crystal, case, functional, remark, energy of the substitutional Cu above the most stable state of Cu there [eV], energy of the pair of substitutional Cu and a vacancy on Ru sites above the most stable state of Cu there [eV]
Cu diffusion along the coincidence interface of Ru(0001) with TiN(001), "commensurate 16:11 interface supercell, rotated 4.3°, TiN strained 3.1%/-0.2%", PBEsol, the same calculation in r2SCAN missed its lab check; an idealized interface, 0.00, 0.49